{"compound": "CuAu-ordered copper indium sulfide", "space_group": "P4̄m2, #115", "method": "hybrid DFT (HSE06)", "magnetic moment [μB per atom]": 0.0}